| crystal | space group | functional | result |
|---|---|---|---|
| Zn5S3Se2 | Cm | DFT (PBE) | average distance between Zn and its 4 nearest neighbours 2.408 Å |
| ordered Mg<sub>0.2</sub>Zn<sub>0.8</sub>O | Cm | DFT (PBEsol) | average distance between Zn and its 4 nearest neighbours 1.972 Å |
| ordered Cd<sub>0.375</sub>Mg<sub>0.375</sub>Zn<sub>0.25</sub>S<sub>0.625</sub>Se<sub>0.375</sub> | Cm | DFT (PBE) | average distance between Zn and its 4 nearest neighbours 2.435 Å; average distance between Mg and its 4 nearest neighbours 2.517 Å |
| ordered Mg<sub>0.75</sub>Zn<sub>0.25</sub>SiN<sub>2</sub> | P1 | DFT (PBE) | average distance between Zn and its 4 nearest neighbours 2.082 Å |
| ordered Cd<sub>0.5</sub>Mg<sub>0.25</sub>Zn<sub>0.25</sub>S<sub>0.75</sub>Te<sub>0.25</sub> | Pm | DFT (PBEsol) | average distance between Zn and its 4 nearest neighbours 2.458 Å; average distance between Mg and its 4 nearest neighbours 2.550 Å |
| ordered Zn<sub>0.8</sub>Cd<sub>0.2</sub>S<sub>0.2</sub>Se<sub>0.4</sub>Te<sub>0.4</sub> | Cm | DFT (PBE) | average distance between Zn and its 4 nearest neighbours 2.560 Å; average distance between Cd and its 4 nearest neighbours 2.659 Å |
| Cd<sub>2</sub>Hg<sub>2</sub>MgZnTe<sub>6</sub> | C2 | DFT (r2SCAN) | average distance between Zn and its 4 nearest neighbours 2.668 Å; average distance between Mg and its 4 nearest neighbours 2.804 Å |
| Mg<sub>2</sub>ZnCd<sub>3</sub>O<sub>6</sub> | Cm | DFT (LDA) | average distance between Zn and its 4 nearest neighbours 1.953 Å; average distance between Cd and its 4 nearest neighbours 2.169 Å |
| ordered Mg<sub>0.875</sub>Zn<sub>0.125</sub>S<sub>0.75</sub>Se<sub>0.125</sub>Te<sub>0.125</sub> | Cm | DFT (PBEsol) | average distance between Zn and its 4 nearest neighbours 2.382 Å; average distance between Mg and its 4 nearest neighbours 2.507 Å |
| Cd4Mg2Zn2Se3Te5 | Pm | DFT (r2SCAN) | average distance between Zn and its 4 nearest neighbours 2.594 Å; average distance between Mg and its 4 nearest neighbours 2.711 Å |
| MgZn2Cd3O6 | Cm | DFT (PBE) | average distance between Zn and its 4 nearest neighbours 2.015 Å; average distance between Cd and its 4 nearest neighbours 2.208 Å |
| ordered Cd<sub>0.2</sub>Mg<sub>0.4</sub>Zn<sub>0.4</sub>O | Cm | DFT (PBE) | average distance between Zn and its 4 nearest neighbours 2.011 Å; average distance between Mg and its 4 nearest neighbours 1.993 Å |
| ordered Cd<sub>0.25</sub>Zn<sub>0.75</sub>Te | Pm | DFT (PBEsol) | average distance between Zn and its 4 nearest neighbours 2.641 Å |
| Mg<sub>2</sub>Cd<sub>2</sub>ZnCuO<sub>6</sub> | Cm | DFT (PBEsol) | average distance between Zn and its 4 nearest neighbours 2.010 Å; average distance between Cu and its 4 nearest neighbours 1.950 Å |
| Mg5ZnGaAl3O12 | Cm | DFT (PBE) | average distance between Zn and its 4 nearest neighbours 1.977 Å; average distance between Mg and its 4 nearest neighbours 1.962 Å |
| MgZn<sub>4</sub>CdO<sub>6</sub> | C2 | DFT (PBEsol) | average distance between Zn and its 4 nearest neighbours 1.980 Å; average distance between Cd and its 4 nearest neighbours 2.180 Å |
| Mg<sub>5</sub>ZnS<sub>2</sub>Se<sub>3</sub>Te | Pm | DFT (r2SCAN) | average distance between Zn and its 4 nearest neighbours 2.447 Å; average distance between Mg and its 4 nearest neighbours 2.573 Å |
| ZnSnO<sub>3</sub> | C2/m | DFT (PBE) | average distance between Zn and its 4 nearest neighbours 2.007 Å |